First-principles data

- K2NiF4-type VSr2O4, bands: r2scan: r2SCAN width W of the frontier d bands 2.47 eV, strongest hopping in the frontier d bands 0.285 eV, spread of the frontier d orbitals' levels 0.09 eV